Calculated properties

G0W0@r²SCAN run on Rh4Si3As in Pm finished: lifetime of electrons at 2 eV by G0W0 = 11.0 fs, inelastic mean free path of electrons at 2 eV by G0W0 = 5.2 nm, inelastic mean free path of electrons at 5 eV by G0W0 = 1.6 nm, lifetime of holes at 2 eV by G0W0 = 7.0 fs, inelastic mean free path of holes at 2 eV by G0W0 = 1.5 nm
G0W0@r²SCAN run on Ni2Zn3Ge in Fd-3m finished: lifetime of electrons at 2 eV by G0W0 = 12.6 fs, inelastic mean free path of electrons at 2 eV by G0W0 = 9.1 nm, inelastic mean free path of electrons at 5 eV by G0W0 = 2.5 nm, lifetime of holes at 2 eV by G0W0 = 7.5 fs, inelastic mean free path of holes at 2 eV by G0W0 = 0.6 nm
G0W0@r²SCAN run on Th3P4-type La3Se4 finished: lifetime of electrons at 2 eV by G0W0 = 0.8 fs, inelastic mean free path of electrons at 2 eV by G0W0 = 0.1 nm, inelastic mean free path of electrons at 5 eV by G0W0 = 0.2 nm
G0W0@r²SCAN run on rhodplumsite (Rh3Pb2S2) finished: lifetime of electrons at 2 eV by G0W0 = 5.8 fs, inelastic mean free path of electrons at 2 eV by G0W0 = 3.1 nm, inelastic mean free path of electrons at 5 eV by G0W0 = 1.3 nm, lifetime of holes at 2 eV by G0W0 = 4.2 fs, inelastic mean free path of holes at 2 eV by G0W0 = 0.81 nm
G0W0@r²SCAN run on Au3In2 in P-3m1 finished: lifetime of electrons at 2 eV by G0W0 = 14.9 fs, inelastic mean free path of electrons at 2 eV by G0W0 = 16.8 nm, inelastic mean free path of electrons at 5 eV by G0W0 = 3.24 nm, lifetime of holes at 2 eV by G0W0 = 16.2 fs, inelastic mean free path of holes at 2 eV by G0W0 = 17.0 nm
G0W0@r²SCAN run on SrNiSn in Pnma, start: r²SCAN finished: lifetime of electrons at 2 eV by G0W0 = 8.4 fs, inelastic mean free path of electrons at 2 eV by G0W0 = 2.2 nm, lifetime of holes at 2 eV by G0W0 = 2.2 fs, inelastic mean free path of holes at 2 eV by G0W0 = 0.2 nm, inelastic mean free path of electrons at 5 eV by G0W0 = 0.78 nm
G0W0@r²SCAN run on MAX-phase Ta2GaC finished: lifetime of electrons at 2 eV by G0W0 = 8.8 fs, inelastic mean free path of electrons at 2 eV by G0W0 = 3.7 nm, inelastic mean free path of electrons at 5 eV by G0W0 = 0.9 nm, lifetime of holes at 2 eV by G0W0 = 10.3 fs, inelastic mean free path of holes at 2 eV by G0W0 = 4.4 nm
G0W0@r²SCAN run on Sc3Cu2Ga in P-3m1 finished: lifetime of electrons at 2 eV by G0W0 = 3.8 fs, inelastic mean free path of electrons at 2 eV by G0W0 = 1.06 nm, inelastic mean free path of electrons at 5 eV by G0W0 = 0.3 nm, lifetime of holes at 2 eV by G0W0 = 3.7 fs, inelastic mean free path of holes at 2 eV by G0W0 = 2.1 nm